Calculated properties

Calculations on the (11-20) facet of Pb2CGe in R3m (slab thickness = 4.1 Å) with PBEsol yield a calculated smallest direct gap of 0.495 eV.
With HSE06@PBE, we obtain for MgZnHF3 in Cmcm a calculated smallest direct gap of 7.240 eV.